DFT results

Within GGA-PBEsol, SnPb4Te5 (I4/mmm) is found to have a lowest optical phonon at the zone centre (negative if imaginary) of 14.35 cm⁻¹.